An O atom (bonded to 3 Ga; 3.82 Å from the defect) at interstitial H (charge -1; as a hydroxyl; nearest metals Ga at 2.4 Å, Zn at 2.5 Å, Zn at 2.5 Å, Ga at 2.6 Å and Ga at 2.7 Å) in amorphous ternary oxide containing gallium and zinc in a mole ratio of 5 to 1 was studied in LAK on r²SCAN geometries (remark: such values missed their lab check; a learned potential made the glass; metals trap two of the electrons; includes a lasting rearrangement of the glass), where its ¹⁷O C_Q equals 4.90 MHz.
Within LAK on r²SCAN geometries, an O atom (bonded to 4 Zn; 3.15 Å from the defect) at an O vacancy (charge +2; the missing O was bonded to 5 Zn; nearest metals Zn at 2.0 Å, Zn at 2.1 Å, Zn at 2.1 Å, Zn at 2.5 Å and Zn at 2.5 Å) in amorphous ternary oxide containing indium and zinc in a mole ratio of 1 to 2 (remark: such values missed their lab check; a learned potential made the glass; includes a lasting rearrangement of the glass) is found to have a ¹⁷O C_Q of 2.54 MHz.
Mo at the coincidence interface of Rh(111) with TiN(001) (one solute atom per 1.00 nm², matched at 16:11 surface cells, rotated by 4.3°, TiN strained by 2.4% and -0.8%) was studied in DFT-PBEsol (remark: not checked against measurements; an idealized interface, with no sites tried inside the TiN), where its energy change on moving the solute from a substitutional site in bulk Rh to the most stable segregation site equals -0.15 eV.
Within RPBE at r²SCAN's lattice, the boron–scandium complex (B_Al–Sc_Al) in wurtzite aluminum nitride (P6_3mc) (charge +1, Cs symmetry, local vibrational mode: the highest of 2, mainly a stretch of N-B) is found to have a harmonic frequency ω of 1042 cm^-1.
Within r²SCAN molecular dynamics, the recoil ejection of S from the surface of initially bare m-HfO2(-111) in which O has been exchanged for S, 3.1 per nm² (7.964 eV primary knock-on atom S in the topmost position, 2 S–Hf bonds to the slab, directed along the normal toward vacuum, 1.31 nm² cell, 0 K, one simulation) is found to have a force on S at 95.75 fs (positive back toward the surface) of 0.35 eV/Å.
Within r²SCAN+rVV10, the band of the rock of CH3 bonded to C (mixed with the C-C stretch of CH3 bonded to C; 2 modes per cell) at the reacting site after the step O-SiMe3* + SiH2(NEt2)2 → O-SiH2(NEt2)* + SiMe3(NEt2) (earlier: SiMe3(NMe2) binds at O-H and loses NMe2 as HNMe2) on alpha-cristobalite SiO2 (101) surface carrying 4.9 × 10¹⁴ single silanols/cm² (1.6 nm² supercell) (remark: not checked against measurements; the product may have lower forms) is found to have an infrared intensity per cell for polarization perpendicular to the surface of 6.4 km/mol.
Within HSE06 on r²SCAN geometries, an H atom (of a hydroxyl; nearest O at 0.975 and 2.35 Å; its O has In at 2.30 Å (which has 6 O), In at 2.31 Å (6 O)) at interstitial H (charge -1; as a hydroxyl; nearest metals In at 2.7 Å, In at 2.8 Å, Zn at 2.9 Å, In at 3.2 Å and In at 3.3 Å) in amorphous In-Ga-Zn-O (In:Ga:Zn = 10:1:1) (remark: such values missed their lab check, which had only other elements; a learned potential made the glass; it may ionize in a larger cell; metals trap two of the electrons, and in HSE06 such forms are almost never as stable as charge +1) is found to have a ²H quadrupolar coupling constant (C_Q) of 0.282 MHz and an electric-field-gradient (EFG) asymmetry η of 0.06.
Within DFT-HSE06, a nickel atom occupying a zirconium lattice site in m-zirconium dioxide (charge -1, spin 1/2, about C1 symmetry, nucleus: Zr with 7 O at 2.05 to 2.30 Å, 3.8 Å from the atom with the most spin) (remark: not checked against measurements) is found to have a CQ(⁹¹Zr) of -27.9 MHz and an EFG asymmetry (Vxx − Vyy)/Vzz of 0.44.
An O atom (neighbours Zn at 1.96 Å (which has 4 O), In at 2.10 Å (6 O), Zn at 2.14 Å (4 O), In at 2.20 Å (5 O)) in amorphous InGaZnO4 quenched at 3 K/ps (defect-free, melt-quenched sample 6) was studied in r²SCAN ΔSCF (remark: not checked against measurements; a learned potential made the glass), where its EB(O 1s) − ⟨EB(O 1s, defect-free film)⟩ equals -0.57 eV.
An O atom (bonded to 3 In and 1 Zn; 3.11 Å from the defect) at an O vacancy (charge +2; the missing O was bonded to 2 In and 1 Zn; nearest metals Zn at 2.1 Å, In at 2.4 Å, In at 2.8 Å, Zn at 3.1 Å and Zn at 3.1 Å) in amorphous In-Ga-Zn-O (In:Ga:Zn = 2:1:3) was studied in DFT-r2SCAN (remark: such values missed their lab check; a learned potential made the glass; includes a lasting rearrangement of the glass), where its ¹⁷O C_Q equals 2.10 MHz and its electric-field-gradient (EFG) asymmetry η equals 0.26.
Within transition-state theory on r²SCAN+rVV10, an individual Ga atom on the (110) surface of W (remark: this method missed its lab check on barriers) is found to have a k_hop per path along the easiest direction (T = 25 °C) of 3100 s⁻¹, a k_hop per path along the easiest direction (T = 100 °C) of 200000 s⁻¹, a k_hop per path along the easiest direction (T = 250 °C) of 2.3e+07 s⁻¹ and a k_hop per path along the easiest direction (T = 400 °C) of 3.2e+08 s⁻¹.
Within PBEsol ΔSCF on r²SCAN+rVV10 geometries, a C atom (in C6H18N3Zr; bonded to 3 H and N; one of 2 alike) of the adsorbed product of the step N-Zr(NEtMe)3* + NH3 → N-Zr(NH2)(NEtMe)2* + HNEtMe (earlier: Zr(NEtMe)4 binds at N-H and loses NEtMe as HNEtMe) on NH2/NH-terminated β-Si3N4(0001) with 6.0 NH2 nm⁻² and 6.0 NH nm⁻² (coverage = 0.67/nm2) (remark: not checked against measurements; the product may have lower forms) is found to have a shift in C 1s binding energy from C bonded to 3 H and N in gas-phase Zr(NEtMe)4 (mean over 4 atoms) of -1.50 eV.
An O atom (neighbours Ga at 1.81 Å (which has 4 O), Ga at 1.89 Å (5 O), Ga at 1.94 Å (5 O)) in Ga2O3 in the amorphous phase (defect-free, melt-quenched sample 5, broadened by 1 eV, energy scale aligned to the experimental peak of ZnO) was studied in LAK with a full core hole on r²SCAN geometries (remark: such values missed their lab check; a learned potential made the glass), where its oxygen K-edge XAS onset (0.25 Mb cross-section threshold) equals 532.18 eV, its absorption-weighted mean photon energy ⟨E⟩ at the O K edge from 528 to 548 eV equals 539.20 eV, its energy of the 1st of 4 peaks in the oxygen K-edge X-ray absorption spectrum equals 534.2 eV, its E_peak (O K-edge XAS, 2nd of 4 peaks) equals 537.3 eV, its photon energy at the 3rd of 4 O K-edge absorption maxima equals 540.7 eV and its O K-edge XAS peak position (4th of 4 peaks) equals 546.9 eV.
An In atom (bonded to 4 O; to 5 O without the defect; 2.61 Å from the defect) at an O vacancy (charge +2; the missing O was bonded to 2 In and 1 Ga; nearest metals In at 1.6 Å, Ga at 2.6 Å, In at 2.6 Å, Ga at 3.1 Å and Ga at 3.6 Å) in amorphous ternary oxide containing indium and gallium in a mole ratio of 1 to 2 was studied in DFT-r2SCAN (remark: not checked against measurements; a learned potential made the glass; includes a lasting rearrangement of the glass; without the cell's charged background, about 0.2 eV higher per unit of positive charge; with the core hole its sign may differ), where its initial-state chemical shift of the In 1s binding energy from its mean in the defect-free film equals 0.24 eV and its initial-state ΔBE(In 1s) vs. the same atom without the defect equals 0.45 eV.
Within optB88-vdW//rev-vdW-DF2, SiH2I2 on the Si-terminated (111) surface of NiSi2 precovered with 15.6 Ni/nm² (1.15 nm² surface supercell) (remark: the same calculation in rev-vdW-DF2 missed its lab check on clean surfaces; an adsorbed state may be short-lived; it may split as it lands; it binds differently on the clean surface) is found to have an E_ads − E_ads(clean surface), positive if weaker of -1.76 eV.
Within TASK on r²SCAN geometries, AlN:Te (P63mc, [Te] = 1.3×10²¹ cm⁻³, 2.78% of N sites) (dopants neutral and periodically arranged, cell fixed at undoped r2SCAN, Wyckoff site symmetry m, no SOC) (remark: not checked against measurements; the valence band edge is ill-defined) is found to have a theoretical average energy above EV of the second-lowest majority-spin defect band in the gap of 4.07 eV, a theoretical lower edge of the second-lowest majority-spin in-gap impurity band relative to the valence band maximum of 3.94 eV, a theoretical E_top − E_VBM of the second-lowest majority-spin impurity band in the gap of 4.14 eV, an occupation of the second-lowest majority-spin in-gap impurity band of 100 %, a share on Te of the second-lowest majority-spin impurity band in the gap of 0.0 % and a weight of the second-lowest majority-spin in-gap impurity band on the atoms neighboring Te of 24 %.
Within DFT-r2SCAN, interstitial iron in Al7BN8 (Cm) (alloy with ordered site occupancies) is found to have a QTAIM charge of the Fe atom with the defect in the +3 charge state of 1.09 e, a QTAIM charge of the Fe atom with the defect in the +2 charge state of 1.05 e, a QTAIM charge of the Fe atom with the defect in the +1 charge state of 0.75 e, a QTAIM charge of the Fe atom with the defect in the 0 charge state of 0.68 e and a QTAIM charge of the Fe atom with the defect in the -2 charge state of 0.53 e.
the gas-phase dissociation NbCl5(py)⁺ → NbCl4(py) + Cl⁺ (py: pyridine) was studied in ωB97M-V//ωB97X-D3(BJ) (remark: not checked against measurements), where its energy change on dissociation at 0 K equals 6.37 eV.
oxygen vacancy near the Al2O3/Si(001) interface (lower Si(001) face, interface 2 with a-Al2O3, site 6.7 Å into the Al2O3, bonded to 3 Al) was studied in HISS (remark: one site in one model; shallow levels aren't counted; a lower structure may be missing), where its stable defect charge at EF − EV = 0, with EV that of Si equals 2 e and its q at EF = E_CBM of Si equals 0.00 e.
Within transition-state theory on RPBE with r²SCAN+rVV10's prefactor, a single Bi adatom on Ag(100) (remark: the same calculation in r2SCAN+rVV10 missed its lab check on barriers; the prefactor is assumed, and may be tenfold off) is found to have a site-exchange rate per path with a top-layer atom, 25 °C of 260 s⁻¹, a site-exchange rate per path with a top-layer atom, 100 °C of 24000 s⁻¹, a site-exchange rate per path with a top-layer atom, 250 °C of 4.3e+06 s⁻¹ and a site-exchange rate per path with a top-layer atom, 400 °C of 7.5e+07 s⁻¹.
Within PBEsol on r²SCAN geometries, a PKA on the Ga sublattice of ordered In0.5Ga0.5As (CuAu-type ordered zinc blende, 4-fold As coordination, 144-atom cell, T = 0 K, PKA direction [-0.75 1 0.93] at 65° to the closest bond, passing 2.0 Å from the In atom 3.6 Å ahead, one MD run, PKA energy 8.29 eV) (remark: not checked against measurements) is found to have an excess energy of the relaxed damaged cell over the undamaged cell of 3.92 eV.
perovskite CaTiO3 with 1 Bi for Ca and 1 K for Ca in 8 formula units (lowest arrangement found, stress-free, space group Pm, pseudocubic axes a ≤ b ≤ c) was studied in DFT (LDA) (remark: not checked against measurements; the perovskite cell's tilts and polarity may come from its cation order; functionals give different space groups), where its mean metal–anion–metal bridging angle between octahedra equals 155.7 ° and its greatest deviation of any interaxial angle from 90° equals 0.1 °.
Within r²SCAN+rVV10//rev-vdW-DF2, the reaction SiH3Cl* → SiH3* + Cl* on Ru/Si-terminated CsCl-type RuSi(110) precovered with 13.4 O per nm² (0.97 nm² cell) (remark: the same calculation in rev-vdW-DF2 missed its lab check on clean surfaces' barriers; the layer has a lower arrangement that the search missed; the barrier may be too high, as the path starts above the reactants' lowest state; the surface itself rearranges; counts from the reactant's rearranged layer; the top may be too high, as its layer is in a higher form than the reactant's; may include a further rebuilding of the surface; it binds differently on the clean surface) is found to have a transition-state destabilisation relative to the clean surface, both energies referenced to the gas (positive = less stable) of 3.09 eV.
Within rev-vdW-DF2, RhCl(CO)2(a) → RhCl(CO)(a) + CO(a) on hydrogen-precovered rhodium (211) at 11.2 H nm⁻² (1.07 nm² surface supercell) (remark: this method missed its lab check on clean surfaces' barriers; the barrier may be too high, as the path starts above the reactants' lowest state; any barrier to entering the layer is left out) is found to have a transition-state energy referenced to the vapor-phase reactant of -3.49 eV.